Si(nPr)Cl3 adsorbed on amorphous HfO2 with 6.7 OH per nm², coverage 0.84 per nm², reacted: split into SiC3H7Cl2 (on O) and Cl (on Hf), 1 Si-Cl bond opened
functional: r2SCAN+rVV10
remark: not checked against measurements; one small patch, and a learned potential made the glass; other products may be lower
energy of reactive adsorption from the gas phase, negative for exothermic adsorption: -1.99 eV

amorphous In-Ga-Zn oxide (In:Ga:Zn = 1:3:2), O atom (bonded to 2 In, 1 Ga and 1 Zn; 2.54 Å from the defect) at interstitial H (charge +1; as a hydroxyl; nearest metals Ga at 2.5 Å, Zn at 2.6 Å, Zn at 2.6 Å, Zn at 2.7 Å and Zn at 2.7 Å)
functional: HSE06 on r2SCAN geometries
remark: such values missed their lab check; a learned potential made the glass
¹⁷O C_Q: -3.26 MHz

V_N defect in the interface region of Al2O3 on GaN(0001), in GaN, 1.5 Å from interface 1 (GaN (0001), Ga face, against Al2O3), 4 Ga neighbours
functional: HSE06
remark: one site in one model; one charge is only metastable; not converged with the cell's size; this method missed its lab check; includes rebonding
trap energy E_T − E_v in GaN band-edge reference, vertical transition -2 → -1: 3.31 eV
Franck-Condon shift in the final state of the -2 → -1 charge transition: 0.81 eV
ΔQ between the relaxed geometries of charge states -1 and -2: 6.8 amu^½ Å

nickeline (nickel monoarsenide), structure optimized with r2SCAN
functional: LAK + Boltzmann transport with a constant mean free path
remark: the same calculation in r2SCAN missed its lab check; the lattice has imaginary phonons at 295 K in one or more functionals; the mean Hall coefficient's sign depends on the scattering that is assumed
ordinary low-field Hall coefficient R_H for B ∥ a at 295 K (negative for electrons): 0.358 ×10⁻¹⁰ m³/C
low-field ordinary Hall coefficient R_H at 295 K for B ∥ c: -1.29 ×10⁻¹⁰ m³/C
directionally averaged low-field Hall coefficient R_0 at T = 295 K: -0.190 ×10⁻¹⁰ m³/C

TiPt8 intermetallic (space group I4/mmm, #139), single-crystalline, (110) top surface, I ∥ [001], specularity parameter p = 0 at all surfaces
functional: r2SCAN + a Boltzmann size-effect model
remark: not checked against measurements; its bulk resistivity comes from a calculation that missed its lab check
square-wire resistivity at 295 K and 5 nm linewidth: 26.2 μΩ cm
square-wire resistivity at 295 K and 10 nm linewidth: 19.0 μΩ cm
square-wire resistivity at 295 K and 20 nm linewidth: 15.0 μΩ cm

amorphous Al2O3 with 7.2 OH per nm², reaction [C6H6N]* + Mo(PhEt)2 → [C6H6N]Mo(PhEt)* + PhEt (Mo(PhEt)2 = bis(ethylbenzene)molybdenum) at a full inhibitor layer of aniline (bound by aniline + OH* → C6H6N* + H2O; 4.5 per nm²), 1.11 nm² cell, gas at 10 Pa
functional: transition-state theory on r2SCAN+rVV10
remark: not checked against measurements; crowded by its periodic images; from a constrained structure, not a true saddle; one patch of a glass that a learned potential made; the slab has a lower form; with estimated vibrations
activation energy for reaction out of the adsorbed state from the Arrhenius equation at 250 °C: 4.29 eV
log10 A (s⁻¹), reaction from the adsorbed state, 250 °C: 12.2
log10[k(250 °C)/s⁻¹] for the adsorbed precursor state reacting: -29.1

Si-N cleavage reaction in the SiN_x wet etch by aqueous H3PO4 (model cluster Si(NH2)3-NHSiF3), associative pathway, 3 additional explicit waters, etchant concentration 1 mol/L
functional: LC-ωPBE-D3(BJ)/SMD//B3LYP-D4
remark: this method missed its lab check
free energy of the pre-reaction complex with respect to the isolated reactants at 25 °C: -8.8 kJ mol⁻¹
Gibbs free energy of the first transition state (Si-O bond formation) relative to the separated reactants at 25 °C: 19.4 kJ mol⁻¹
ΔG of the first intermediate (adduct) vs. separated reactants at 25 °C: 16.5 kJ mol⁻¹
G(TS2, 3 H transfers) − G(separated reactants) at 25 °C: 13.5 kJ mol⁻¹
relative Gibbs energy of the adduct INT2 (25 °C, separated reactants as zero): -48.8 kJ mol⁻¹
free energy of the H-transfer transition state TS3 relative to the isolated reactants at 25 °C: 12.1 kJ mol⁻¹

SiMeCl3 adsorbed on bare NiSi(010), in the setting Pnma, whose b is the shortest axis, molecularly adsorbed at 0.89 per nm²
functional: rev-vdW-DF2
remark: may include a relaxation of the slab itself; the thin slab distorts; the surface is metastable, as it has a lower form; at best metastable, as a reacted form is lower in r2SCAN+rVV10
shortest Cl-Ni bond length between adsorbate and surface: 2.36 angstrom

O vacancy in amorphous In–Zn–O with a cation ratio In:Zn of 1:1, 162-atom cell, configuration 7
functional: HSE06 (relaxed in HSE06) + transition-state theory with r2SCAN prefactors
remark: a learned potential made the glass; not checked against measurements; corrected for the glass's own relaxation
log10 diffusion coefficient (cm²/s) of the defect with charge +2 at T = 100 °C: -19.7
log10 diffusion coefficient (cm²/s) of the defect with charge +2 at T = 200 °C: -15.8
log10 diffusion coefficient (cm²/s) of the defect with charge +2 at T = 300 °C: -13.3
log10 diffusion coefficient (cm²/s) of the defect with charge +2 at T = 400 °C: -11.6

the gas-phase dissociation VO(OMe)2⁺ → VO(OMe)⁺ + OCH3
functional: ωB97M-V//ωB97X-D3(BJ)
remark: not checked against measurements; unsure, as CCSD(T) disagrees
dissociation energy D_0: 3.63 eV

cubic aluminum monophosphide, Si replacing Al (Si_Al), charge +1, defect conc. 1E20 cm-3, w/o free-carrier scattering
functional: PBEsol (partly with r2SCAN force constants) + T-matrix and Boltzmann transport
remark: the same calculation in r2SCAN missed its lab check on dopants that give free carriers; the defect's scattering is probably a little low
lattice thermal conductivity at room temperature with defect scattering from force-constant changes only: 72.3 W m⁻¹ K⁻¹

hydroxylated bixbyite In2O3(111) surface bearing 3.4 bridging OH/nm², after 0.6 OH/nm² were substituted by Br, reaction OH(surface) + 1/2 Br2(g) → Br(surface) + 1/2 O2(g) + 1/2 H2(g), 1.78 nm² supercell
functional: rev-vdW-DF2//r2SCAN+rVV10
remark: not checked against measurements
ΔE_r averaged over coverage from 0 to this value: 0.82 eV

reaction SiF* + H* → HF* + Si* on Si-terminated C54-TiSi2(111)
functional: r2SCAN+rVV10//rev-vdW-DF2
remark: not checked against measurements; the surface itself rearranges
reaction energy with each species adsorbed separately: 1.35 eV

the gas-phase reaction Zr(CF3)(OMe)3 → Zr(CF3)(OMe)2 + OMe
functional: ωB97M(2)//PBE0-D3(BJ)
remark: not checked against measurements; a species has a lower, rearranged form
DH_298 (bond dissociation enthalpy): 479.0 kJ mol⁻¹

gas-phase dissociative electron attachment e⁻ + StBu → (CH3)2CS + CH3⁻, parent molecule: tert-butanethiyl radical
functional: ωB97M-V//ωB97X-D3(BJ)
remark: not checked against measurements
thermochemical threshold at 0 K: 1.30 eV

bare wurtzite ZnO(10-10), ordered monolayer of the phosphonic acid C12H27O3P (R-PO(OH)2 → RPO3H* + H*, R = dodecyl, H* on a surface anion), Γ = 2.39 molecules nm⁻², 2/cell
functional: BEEF-vdW on rev-vdW-DF2 geometries
remark: not checked against measurements
grafting energy per molecule from the vapour onto the ungrafted surface (favourable when negative): -3.67 eV

InGaZnO4 quenched into the amorphous state at 270 K ps⁻¹, O atom (bonded to 2 Ga and 1 Zn; 3.54 Å from the defect) at interstitial H (charge +1; as a hydroxyl; nearest metals Ga at 2.3 Å, Ga at 2.7 Å, Zn at 2.7 Å, In at 2.8 Å and Zn at 3.0 Å)
functional: r²SCAN
remark: not checked against measurements; a learned potential made the glass; without the cell's charged background, about 0.2 eV higher per unit of positive charge; with the core hole its sign may differ
initial-state O 1s core-level binding energy shift relative to the O average in the defect-free film: -0.29 eV
initial-state contribution to the O 1s binding energy shift, referenced to the same atom with no defect present: 0.08 eV

Pd5ZnP (palladium zinc phosphide) (space group P4/mmm, #123)
functional: r2SCAN + spin-orbit coupling + Boltzmann transport
remark: the same calculation in r2SCAN missed its lab check
electron-phonon resistivity at 673 K along [100]: 32.6 μΩ cm
ρ_c(673 K), phonon-limited: 26.4 μΩ cm
average electrical resistivity over crystal directions at 673 K, phonon scattering only: 30.3 μΩ cm

gaseous Rh(thd)(CO)⁻, doublet, anion of: carbonyl(2,2,6,6-tetramethyl-3,5-heptanedionato)rhodium
functional: ωB97X-D3(BJ)
Hirshfeld charge on Rh: -0.02 e
Hirshfeld charge on the 2,2,6,6-tetramethyl-3,5-heptanedionato ligand: -0.60 e
total Hirshfeld charge of the carbon monoxide ligand: -0.38 e
Hirshfeld spin density on Rh: 0.91
Hirshfeld spin population on the 2,2,6,6-tetramethyl-3,5-heptanedionato ligand: 0.06
Hirshfeld fragment spin population ρ_spin of the carbonyl ligand: 0.03

the gas-phase dissociative electron attachment e⁻ + SeOBr → SeO⁻ + Br
functional: PBE0-D3(BJ)//ωB97X-D3(BJ)
remark: not checked against measurements
thermochemical threshold at 0 K: 0.51 eV

CH2 adsorbed on the Si-terminated HfSi(210) surface (b < c < a)
functional: RPBE//rev-vdW-DF2
remark: the same calculation in rev-vdW-DF2 missed its lab check
ΔE_form (ref. CH4(g) and H2(g)): 1.07 eV

an O vacancy near the interface of amorphous Al2O3 on amorphous InGa3Zn2O8, 0.8 Å into the amorphous InGa3Zn2O8 from interface 2, total charge 0, reaction: the O vacancy + H2 → 2 H on its cations
functional: r²SCAN
remark: one path at one site in one model; only H's modes are counted; not checked against measurements
zero-point energy contribution to the forward reaction barrier for hydrogen (¹H): -0.064 eV
ΔE_ZPE‡ (forward, D): -0.045 eV
zero-point energy correction to the reverse barrier for hydrogen: -0.039 eV
ΔZPE of the reverse barrier with deuterium: -0.027 eV
change in reaction energy due to zero-point energy, for hydrogen: -0.026 eV
ZPE(final state) − ZPE(initial state), D isotope: -0.018 eV

the reaction cyclo[C(CH)CHCHCHCH]* → cyclo[C(C)CHCHCHCH]* + H* on Rh(211)
functional: non-spin-polarized r2SCAN+rVV10//rev-vdW-DF2 in VASP
remark: the same calculation in rev-vdW-DF2 missed its lab check; these minima needn't be the lowest
E_a,fwd (from the adjacent pre-TS minimum): 0.205 eV
barrier of the reverse reaction from the nearest minimum on the product side of the transition state: 0.577 eV

BBB adsorbed on Si-terminated NbSi2(10-12)
functional: RPBE//rev-vdW-DF2
remark: the same calculation in rev-vdW-DF2 missed its lab check; the surface itself rearranges
ΔE_form (ref. BH3(g) and H2(g)): -2.05 eV

diffusion of Pd along the Σ9 (221)[1-10] symmetric tilt grain boundary of fcc Au
functional: RPBE
remark: the same calculation in r2SCAN missed its lab check
migration energy of the Pd–vacancy pair on Au sites along [1-10]: 0.74 eV
migration energy of the Pd–vacancy pair on Au sites along [11-4]: 0.74 eV

gas-phase reaction Pt(acac)2 → Pt(acac)(CH3) + CH3C(O)CHCO, acac: acetylacetonate
functional: PBE0-D3(BJ)
remark: a bond opens before this saddle, over an unknown barrier
TS imaginary mode frequency (absolute value): 458 cm^-1
length of the breaking C-C bond at the TS: 1.743 angstrom
d_TS(Pt-O), breaking bond: 1.986 angstrom
Pt-C bond length in the transition state (forming bond): 2.195 angstrom

gas-phase reaction Si(CF3)Cl3 → Si(CF3)Cl2 + Cl
functional: PBE0-D3(BJ)
DH_298 (bond dissociation enthalpy): 449.7 kJ mol⁻¹
entropy of reaction at 298 K and 1 bar: 151 J/(mol K)

H2 on the (111) surface of iridium precovered with 1.9 CH2CHCH2 species per nm², supercell area of 1.03 nm²
functional: optB88-vdW//rev-vdW-DF2
remark: the same calculation in rev-vdW-DF2 missed its lab check on clean surfaces
ΔE_ads (negative for stable adsorption): -0.10 eV
ΔE_ads relative to the clean surface (positive = weaker adsorption): -0.04 eV

(101) surface of α-cristobalite SiO2 with a single-silanol density of 4.9 nm⁻², Hf atom (in C8H21HfN2O; bonded to O and 2 N, and to 2 O of the surface) of the adsorbed product of the step O-Hf(NEt2)3* + H2O → O-Hf(NEt2)2(OH)* + HNEt2 (earlier: Hf(NEt2)4 binds at O-H and loses NEt2 as HNEt2), 0.61 nm⁻² coverage
functional: HSE06 ΔSCF on r2SCAN+rVV10 geometries
remark: not checked against measurements; the product may have lower forms; less sure for a transition metal in a compound
core-level Hf 4f7/2 binding-energy shift (relative to Hf bonded to 4 N in gaseous Hf(NEt2)4): 1.06 eV

bare C54-TiSi2(001) versus methylated amorphous SiO2 (a model of SiOCH), with 2.8 Si-CH3 and 1.4 OH per nm², initial uptake of tricarbonyl(2,3-dimethylbutadiene)ruthenium with no inhibitor, precursor pressure at the surface 10 Pa
functional: transition-state theory on optB88-vdW//r2SCAN+rVV10 (no better than guessing on published processes)
remark: r2SCAN+rVV10 missed its lab check on sticking probabilities; first steps on ideal surfaces, not a film's selectivity; one patch of a glass that a learned potential made; the limits are for a further step that takes 1 s or no time; the slab has a lower form; the slab may have a lower form; this approach missed its lab check on selectivity; uptake on SiOCH may be too low; uptake on TiSi2(001) may be too high
lower end of the estimated range of log10 of the TiSi2(001) versus SiOCH uptake-rate ratio at 250 °C: 9.7
lower end of the estimated range of log10 of the TiSi2(001) versus SiOCH uptake-rate ratio at 350 °C: 9.2
upper limit of the base-10 logarithm of the uptake rate on TiSi2(001) relative to SiOCH at 250 °C: 11.5
upper limit of the base-10 logarithm of the uptake rate on TiSi2(001) relative to SiOCH at 350 °C: 11.7

a parallel bilayer of CdBr2 on InSe midway between AbbA BcA and AbbA CaB stacking, sites lettered from the bottom, anions in capitals, strained to a common lattice
functional: rev-vdW-DF2
remark: not checked against measurements
change in electrostatic potential from the bottom vacuum to the top vacuum: 57.3 mV

4H-SiC (P63mc) with Al on 1.56% of the C sites (7.6×10²⁰ cm⁻³), periodic array of neutral dopants, site beside 4 Si (hexagonal), at the undoped r2SCAN lattice, site symmetry 3m, no spin-orbit coupling
functional: r²SCAN
remark: not checked against measurements; another form is close in energy, and other methods may prefer it
doping-induced valence band edge shift (aligned at the host cores): -0.119 eV
VBM spectral weight: 82 %
Al-projected weight of the valence-band edge: 0.6 %
minority-minus-majority spin splitting of the valence band maximum (VBM): 0.015 eV
dopant-induced CB edge shift (host-core reference): -0.006 eV
remaining spectral weight at the bottom of the conduction band: 96 %